Crystal, Space group, Case, Method, Remark, Result
elemental silicon, -, "substitutional Cl atom, net magnetization 1 μB (q = +2), 0 μB (q = +1)", DD-r2SCAN, the spin is unsure; may be a broken-symmetry spin state; such values missed their lab check, free-to-bound emission linewidth at 0 K (electron capture in charge state +2) 0.08 eV
wet-etch step in which OH⁻(aq) breaks the Si-Si bond of SiH2(OH)-Si(SiH3)2GeH3 (cluster model of SiGe), -, "plus 3 explicit H2O, etchant conc. 1 M, proceeding associatively", ωB97M-V/SMD//B3LYP-D4, this method missed its lab check, G(product complex) − G(separated reactants) at 25 °C -95.1 kJ/mol
amorphous In-Ga-Zn-O (In:Ga:Zn = 1:1:4), -, "O atom (of a hydroxyl; neighbours Zn at 2.02 Å (which has 4 O), Zn at 2.27 Å (5 O), In at 2.30 Å (6 O); H at 0.972 Å; 0.97 Å from the defect) at interstitial H (charge -1; as a hydroxyl; nearest metals Zn at 2.5 Å, In at 2.5 Å, Zn at 2.6 Å, Zn at 2.6 Å and In at 2.7 Å)", HSE06 on r2SCAN geometries, "such values missed their lab check; a learned potential made the glass; it may ionize in a larger cell; metals trap two of the electrons, and in HSE06 such forms are almost never as stable as charge +1; includes a lasting rearrangement of the glass", ¹⁷O C_Q -5.84 MHz; η (EFG) 0.47
isolated Cu⁰–In⁰ atom pair, -, "lowest state identified, atoms colliding head-on, vs. initial relative kinetic energy", scalar-relativistic PBE0, not checked against measurements, classical turning point at 1 eV 1.893 Å; classical turning point at 3 eV 1.786 Å; classical turning point at 10 eV 1.590 Å; classical turning point at 30 eV 1.362 Å; classical turning point at 100 eV 1.102 Å; classical turning point at 300 eV 0.861 Å
amorphous SiO2 with 4.1 OH/nm², -, "band of the antisymmetric C-H stretch of CH3 bonded to Si (6 modes per cell) at the reacting site after the step O-H* + SiMe3(OEt) → O-SiMe3* + EtOH, A_cell = 1.5 nm²", rev-vdW-DF2, "not checked against measurements; one small patch, and a learned potential made the glass; the product may have lower forms", infrared band strength per cell for out-of-plane polarisation 8.3 km/mol
antipolar orthorhombic (Pbca) ZrO2 with Ce on 6.25% of the cation sites, -, "clamped to the polar phase's (111) plane at 0% biaxial strain, in its own lowest orientation, one quasi-random Zr30Ce2O64 cell", HSE06 on r2SCAN+rVV10 geometries, not checked against measurements, calculated band gap E_g (counting any defect levels) 4.10 eV
amorphous In-Ga-Zn-O (In:Ga:Zn = 2:2:1), -, "O atom (bonded to 2 In, 1 Ga and 1 Zn; 3.63 Å from the defect) at interstitial H (charge -1; as H on metal; nearest metals Zn at 1.9 Å, In at 1.9 Å, In at 2.1 Å, In at 3.2 Å and In at 3.3 Å)", r2SCAN meta-GGA, "not checked against measurements; a learned potential made the glass; usually not the lowest form at this charge; without the cell's charged background, about 0.2 eV higher per unit of positive charge; with the core hole its sign may differ", "initial-state O 1s core-level binding energy shift relative to the O average in the defect-free film -0.32 eV; O 1s binding energy shift in the initial-state approximation, relative to the same atom without the defect -0.04 eV"
isolated Li⁰–Co⁰ atom pair, -, "pair energy minus the sum of the isolated-atom energies, lowest state found", scalar-relativistic MP2, not checked against measurements, pair potential V(r) at r = 0.07 Å 10045.7 eV; pair potential V(r) at r = 0.1 Å 5902.4 eV; pair potential V(r) at r = 0.125 Å 4137.4 eV; pair potential V(r) at r = 0.15 Å 3040.2 eV; pair potential V(r) at r = 0.2 Å 1770.8 eV; pair potential V(r) at r = 0.25 Å 1093.0 eV
a-InGaZnO4 obtained at a quenching rate of 270 K ps⁻¹, -, "O atom (bonded to 1 In, 1 Ga and 2 Zn at 1.93 to 2.11 Å), defect-free, melt-quenched sample 1", LAK on r2SCAN geometries, such values missed their lab check; a learned potential made the glass, ¹⁷O C_Q -1.82 MHz
the gas-phase ligand exchange Si(OCH3)4 + AlH3 → SiH(OCH3)3 + AlH2(CH3O), -, -, transition-state theory with Eckart tunneling on r2SCAN-D4//ωB97X-D3(BJ), "not checked against measurements; overstated, as the saddle lies below the reactants", log10 of the high-pressure-limit rate constant (cm³ molecule⁻¹ s⁻¹) at 100 °C -9.6; log10 of the high-pressure-limit rate constant (cm³ molecule⁻¹ s⁻¹) at 200 °C -10.2; log10 of the high-pressure-limit rate constant (cm³ molecule⁻¹ s⁻¹) at 300 °C -10.7; log10 of the high-pressure-limit rate constant (cm³ molecule⁻¹ s⁻¹) at 400 °C -11.0
"NH2- and H-covered AlN(10-10), each outermost Al bearing one NH2 and each outermost N one H", -, "reaction N-H* + MoO2Cl2 → N-MoO2Cl* + HCl (first ligand exchange), lateral cell area of 0.93 nm²", HSE06-D3(BJ)//r2SCAN+rVV10, r2SCAN+rVV10 missed its lab check on barriers; a lower path may exist, "activation energy from the adsorbed state 0.66 eV; energy of the transition state above the separated reactants -1.16 eV; E_b,rev referenced to the adsorbed products 0.62 eV; overall energy barrier including desorption (largest rise from any state to a later one) 1.40 eV"
"bare (010) surface plane of NiSi (Pnma indexing, shortest cell edge along b)", -, "reaction SiMe3(NMe2) → C5H14NSi* + H* (by C-H scission; SiMe3(NMe2) = (dimethylamino)trimethylsilane), slab cell with a surface area of 1.13 nm²", optB88-vdW//r2SCAN+rVV10, r2SCAN+rVV10 missed its lab check on barriers; the slab has a lower form, activation barrier from the adsorbed state 1.17 eV; saddle-point energy relative to the isolated reactants -0.16 eV
(0001) surface of β-Si3N4 with NH2 and NH coverages of 6.0 and 6.0 nm⁻², -, "N atom (in C4H12NSi; bonded to 2 C and Si; accepting an H bond from N) of the adsorbed product of the step N-H* + SiMe2(NMe2)2 → N-SiMe2(NMe2)* + HNMe2, coverage = 0.67/nm2", HSE06 ΔSCF on r2SCAN+rVV10 geometries, "its lab check passed, but had no case like this; the product may have lower forms", "N 1s BE (vs. E_vac of the adsorbate-free surface, one-point calibration to experiment) 402.72 eV; N 1s chemical shift referenced to the substrate's own N 1s line 2.28 eV"
Rh, Fm-3m, "Li migration by the vacancy mechanism, on Rh's site, paired with a vacancy of Rh", r2SCAN meta-GGA, this method missed its lab check on differences between solutes, diffusion activation energy at the equilibrium vacancy concentration 3.48 eV; diffusion activation energy at constant vacancy concentration 1.63 eV
amorphous In-Ga-Zn oxide (In:Ga:Zn = 3:1:1), -, "Zn atom (bonded to 4 O; 3.76 Å from the defect) at an O vacancy (charge +2; the missing O was bonded to 2 In and 1 Zn; nearest metals In at 2.6 Å, In at 2.6 Å, Zn at 2.9 Å, Ga at 3.1 Å and In at 3.5 Å)", LAK on r2SCAN geometries, "such values missed their lab check; a learned potential made the glass; includes a lasting rearrangement of the glass; the sign means little, as η is near 1", ⁶⁷Zn NMR quadrupolar coupling parameter C_Q -20.9 MHz
organosilicate glass (SiCOH) with one methyl group to three Si (modelled as Si30C10O55H30), -, "one Kr atom, at one cell's lowest site, centred 2.65 Å from the nearest atom of the undisturbed glass, closest contact Kr to H 2.87 Å", PBE0-D3(BJ) on r2SCAN+rVV10 geometries, not checked against measurements; the glass is a bond-switching model, "solution energy (relative to the free gas, negative if bound) -0.25 eV"